Simulation summary

r2SCAN meta-GGA gives substitutional Co at the Ru site of the Σ5 (310)[001] symmetric tilt grain boundary in CsCl-type RuAl (substituting for Ru 1.2 Å from the boundary plane, one solute atom per 0.84 nm²) (remark: not checked against measurements) a bulk-to-segregation-site energy difference for the solute, substitutional in bulk RuAl as reference (negative = exothermic segregation) of 0.27 eV.
rev-vdW-DF2 gives Ta((CH3)3CN)(N(CH3)2)3 adsorbed on Al-terminated Al3Ta(110) a ΔZPVE on adsorption of 0.12 eV, a Bader charge on the adsorbate (net) of -1.50 e, a work function shift on adsorption at 1 adsorbate per 1.86 nm² of -0.76 eV and a maximum harmonic vibrational wavenumber of the adsorbate of 3071 cm-1.
PBEsol ΔSCF on r2SCAN+rVV10 geometries predicts that a Si atom (bonded to 3 C and Cl) of intact adsorbed SiMe3Cl on bare W(110) (coverage 0.88 per nm²) (remark: not checked against measurements; at best metastable, as a reacted form is lower; a charge-transfer final state, so the main line may lie higher) has a ΔBE(Si 2p3/2) vs. Si bonded to 3 C and Cl in Me3SiCl(g) after adding Φ of the adsorbate-free surface of -0.69 eV.
r2SCAN-D4/SMD//B3LYP-D4 gives the aqueous cleavage of the Ga-O bond of Ga(OH)2(H2O)-OGa(OH)2(H2O) (a cluster model of Ga2O3) by HF2⁻ with NH4⁺ (3 further explicit waters, etchant at 1 mol/L, its parts already together, a path on which the metal first binds the new group) (remark: this method missed its lab check; includes the metal's uptake of water; the metal may hold too few waters; forms with a further bridge, which can be much lower, were left out) a G(product complex) − G(separated reactants) at 25 °C of -32.5 kJ mol⁻¹.
r2SCAN on HSE06 geometries gives a F–vacancy defect pair (F_i–V_Ga) in wurtzite gallium(III) nitride in No. 186 (charge -1, spin 1/2, about C1 symmetry, nucleus: N with 4 Ga at 1.94 to 1.96 Å, 2.93 Å from the atom with the most spin) a ¹⁴N nuclear quadrupole coupling constant of -0.13 MHz and a N↑ − N↓ in the atom's Voronoi cell of 0.035 electrons.
r2SCAN-D4/SMD//B3LYP-D4 predicts that the aqueous cleavage of the Ge-Sn bond of Ge(OH)3-SnH3 (a cluster model of GeSn) by F⁻ (3 further explicit waters, etchant at 1 mol/L, associative path) (remark: this method missed its lab check) has a Gibbs free energy barrier at 25 °C (largest rise from the reactants or any preceding minimum) of 86.6 kJ mol⁻¹ and a log₁₀(k_TST/s⁻¹) per bond (25 °C, [etchant] = 1 M) of -2.4.
ωB97M-V//r2SCAN+rVV10 predicts that N2O on alpha-cristobalite SiO2(101) bearing 4.9 surface Si-CH3 groups per nm² (coverage 0.61 per nm², reacted: CH3N2O (with CH3 from the surface, on Si)) (remark: not checked against measurements; other products may be lower) has a reactive adsorption energy from the gas (negative if exothermic) of -0.67 eV.
CCSD(T)//ωB97X-D3(BJ) gives electron-impact ion-pair formation from gas-phase IrO2Cl giving IrO2⁺ and Cl⁻ (remark: not checked against measurements; some of this molecule's thresholds have a large triples correction) a thermochemical onset at 0 K of 10.25 eV.
DLPNO-CCSD(T)/CBS//B3LYP-D4 plus ωB97M-V/SMD solvation predicts that silicon oxidation by aqueous H2O2 in the cluster approximation (Si-Si bond of Si(OH)2F-SiH3) (3 further explicit waters, etchant at 1 mol/L, multistep oxidation) (remark: this method missed its lab check; in ωB97M-V/SMD it lies below a neighboring minimum, so is no barrier from that side) has a first transition-state free energy with respect to infinitely separated reactants (silicon–oxygen bond formation and hydrogen transfer, 25 °C) of 56.8 kJ mol⁻¹.
ωB97M-V//ωB97X-D3(BJ) predicts that removal of one neutral bromine atom from gaseous GeBrI⁻ to leave GeI⁻ (remark: not checked against measurements) has an E_diss at 0 K of 3.57 eV.
harmonic transition-state theory on rev-vdW-DF2 predicts that H atom transfer from adsorbed CH3CH2CH2 to the Al-terminated θ-CuAl2(001) surface, leaving CH3CH2CH* (remark: this method missed its lab check on barriers) has a log10 of the forward rate constant in s⁻¹ at 200 °C of -1.2, a log10 of the forward rate constant in s⁻¹ at 300 °C of 1.2, a log10 of the forward rate constant in s⁻¹ at 400 °C of 3.0 and a log10 of the reverse reaction rate per site in s⁻¹ at unit coverages and 300 °C of 0.8.
binary-encounter-Bethe (BEB) theory on Hartree-Fock orbitals with an ωB97M-V threshold gives gaseous RuHF (name: fluorohydridoruthenium) (remark: not checked against measurements; Hartree-Fock's electronic state may differ from DFT's; a ground state's spin is unsure) an electron-impact total ionization cross section (TICS) at 10 eV of 0.0130 Å², an electron-impact total ionization cross section (TICS) at 12 eV of 0.189 Å², an electron-impact total ionization cross section (TICS) at 15 eV of 0.704 Å², an electron-impact total ionization cross section (TICS) at 20 eV of 1.94 Å², an electron-impact total ionization cross section (TICS) at 30 eV of 3.80 Å² and an electron-impact total ionization cross section (TICS) at 50 eV of 5.36 Å².
r2SCAN+rVV10//rev-vdW-DF2 predicts that the dissociation of adsorbed SiHCl into adsorbed SiCl and H on Cu(111) (remark: the same calculation in rev-vdW-DF2 missed its lab check) has a barrier height from the adsorbed reactant to the transition state of 0.12 eV.
LAK on r2SCAN geometries gives an O atom (bonded to 3 In; to 3 In and 1 Ga without the defect; 1.54 Å from the defect) at interstitial H (charge +1; as a hydroxyl; nearest metals Ga at 2.3 Å, Ga at 2.5 Å, In at 2.7 Å, In at 3.1 Å and In at 3.3 Å) in amorphous indium gallium oxide with an atomic In:Ga ratio of 2:1 (remark: such values missed their lab check; a learned potential made the glass; includes a lasting rearrangement of the glass; the sign means little, as η is near 1) an oxygen-17 quadrupolar coupling C_Q of 2.08 MHz.
r2SCAN+rVV10 predicts that a free-standing (011) film of 5 cation layers cut from non-polar orthorhombic (Pbcn) HfO2 (indexed on a 4.9 × 5.7 × 5.2 Å cell, bare) (remark: not checked against measurements) has an energy of the uncleaved crystal above the bulk monoclinic phase (space group P21/c) of 120.4 meV per cation.
r2SCAN meta-GGA predicts that bcc Mo Σ17 (1 -5 5)/(-7 -1 1) asymmetric grain boundary (61.9°) with interstitial O (site ranked 13 of 60 from the most stable by a learned potential, 0.71 solute atoms per nm²) has a shortest O–Mo interatomic distance of 2.01 angstrom, a q_Bader(O solute) of -1.22 e and a Voronoi volume of the O solute of 12.4 Å³.
ωB97M-V//ωB97X-D3(BJ) gives the gas-phase ion-pair formation e⁻ + TaCl3(OtBu) → TaCl2(OtBu)⁺ + Cl⁻ + e⁻ (remark: not checked against measurements) a thermochemical onset at 0 K of 7.40 eV.
r2SCAN+rVV10 gives the reaction Si-N + H2S → Si-SH + H-N of one molecule with one Si-N bond in a-SiN:H with 20 at.% H (Si44N62H26 model) (at one 1.75 Å bond picked as typical, with the attacked Si bonded to 4 N, and the leaving N to 3 Si at angles of 112° and 124° to the bond, in the product) (remark: the glass is a bond-switching model; other bonds change too; the attacked bond doesn't fully break) a Bader atomic charge Q of the attacked silicon centre of 3.01 e, a leaving N Bader charge of -1.97 e, an atoms-in-molecules (AIM) net charge of the molecule's sulfur of -0.62 e and an AIM charge on the hydrogen atom being transferred of 0.43 e.
DFT (PBEsol) gives SiSn3Zr5 in No. 193 (r2SCAN structure) a vF (Fermi-surface average) of 3.55 ×10⁵ m/s.
HISS predicts that an N vacancy near the Si3N4/polar-Al0.25Ga0.75N interfaces (2.3 Å into the amorphous Si3N4 from interface 2, the N face, (000-1), of Al0.25Ga0.75N against Si3N4, at a site bonded to 3 Si, Fermi level at the VBM of Al0.25Ga0.75N, against N2 molecules) (remark: one site in one model; a nearby site is lower; a lower state of another sort isn't counted; the defect moves or rebonds away from this site; not checked against measurements) has an E_form(q = +1) of -0.25 eV and an E_form(q = 0) of 3.21 eV.
r2SCAN on HSE06 geometries predicts that an Au atom occupying a Si lattice site (Au_Si) in β-trisilicon tetranitride (charge 0, spin 1/2, about C1 symmetry, nucleus: N with 2 Si at 1.69 Å and 1 Au at 2.14 Å, with the most spin) (remark: the ground state is unsure; in a test radical the isotropic part was over 25% off the all-electron value) has an isotropic ¹⁴N hfcc of 47.9 MHz and a dipolar hyperfine coupling T of ¹⁴N (A∥ = A_iso + 2T) of 16.8 MHz.
r2SCAN meta-GGA predicts that Ti-Si divacancy in TiSi in Pnma (remark: this method missed its lab check on diffusion in compounds; uses lower magnetic states in which it wasn't relaxed) has an Em (∥ c) from the lowest metastable minimum on the path of 1.57 eV.
r2SCAN+rVV10 predicts that La-doped wurtzite GaN with La on 4.17% of cation sites (stress-free, one quasi-random Ga46La2N48 cell) (remark: this method missed its lab check) has a high-frequency dielectric constant perpendicular to the c axis of 5.61 and a high-frequency dielectric constant parallel to the c axis of 5.75.
a collision-limit estimate on ωB97M(2)//PBE0-D3(BJ) gives the gas-phase reaction GeCl3(OMe) → GeCl3 + OMe (remark: not checked against measurements) an upper bound on log10(k∞/s⁻¹) at 200 °C of -21.5, an upper bound on log10(k∞/s⁻¹) at 300 °C of -14.5 and an upper bound on log10(k∞/s⁻¹) at 400 °C of -9.6.
optB88-vdW//rev-vdW-DF2 predicts that the reaction CCHCCHO* → CCHCCO* + H* on Ru(10-11) (remark: not checked against measurements) has a reaction energy at infinite separation of the adsorbed species of -0.01 eV.
scalar-relativistic r2SCAN predicts that an isolated pair of neutral N and Au atoms (lowest electronic state found) has an excitation energy from the lowest to the next electron configuration found at 0.35 Å of 0.87 eV, an excitation energy from the lowest to the next electron configuration found at 0.4 Å of 0.15 eV, an excitation energy from the lowest to the next electron configuration found at 0.45 Å of 0.88 eV, an excitation energy from the lowest to the next electron configuration found at 0.5 Å of 0.54 eV, an excitation energy from the lowest to the next electron configuration found at 0.9 Å of 0.93 eV and an excitation energy from the lowest to the next electron configuration found at 1 Å of 0.92 eV.
ωB97X-D3(BJ) predicts that gaseous InH2(NMe2) (name: (dimethylamido)dihydridoindium) has a distance between the central In atom and a coordinating H atom of 1.709 angstrom, a r(In-N) of 2.008 angstrom, a ∠H–In–H of 130 ° and a H–In–N angle of 115 °.
r2SCAN+rVV10 gives an unsupported (110) slab of rutile TiO2 (space group P42/mnm) containing 4 cation layers (2×1 cell, with 1 × (O replaced by 2 F) on each face per 38 Å² cell) (remark: not checked against measurements) an average cation Bader charge in cation layer 1 from the surface (averaged over both surfaces) of 2.35 e and an average cation Bader charge in cation layer 2 from the surface (averaged over both surfaces) of 2.35 e.
r2SCAN ΔSCF on r2SCAN+rVV10 geometries predicts that an N atom (bonded to 2 C and Si) of intact adsorbed SiH2(NMe2)2 on clean (110)-oriented NiAl surface (coverage 1.08 per nm²) (remark: not checked against measurements) has an initial-state part of the N 1s shift (relative to N bonded to 2 C and Si in gaseous SiH2(NMe2)2, after adding the adsorbate-free surface's work function) of 1.89 eV.
CCSD(T)//ωB97X-D3(BJ) gives the reaction CuCl(OH)(g) + e⁻ → CuCl⁻(g) + OH(g) (remark: not checked against measurements) a thermochemical onset at 0 K of 1.15 eV.
DFT (PBEsol) predicts that In-doped wurtzite AlN with In on 16.7% of cation sites ((0001) film at +3% biaxial strain, one quasi-random Al40In8N48 cell) (remark: not checked against measurements) has a static dielectric tensor component ε11 = ε22 at constant strain (3 ∥ c) of 9.64 and an ε33^S (static) of 11.24.
HSE06 ΔSCF on r2SCAN+rVV10 geometries gives a surface O atom (bonded to H and 2 Zr; donating an H bond to O; 0.3 Å below the adsorbate-free surface's top heavy atom) beside intact adsorbed HCOOH on OH-terminated m-ZrO2(-111) (4.5 bridging OH nm⁻²) (coverage 0.75 per nm²) (remark: its lab check passed, but had no case like this; at best metastable, as a reacted form is lower; a bond of the surface opens) an O 1s BE (vs. E_vac of the adsorbate-free surface, one-point calibration to experiment) of 535.34 eV and an O 1s CLS relative to the substrate component of 0.71 eV.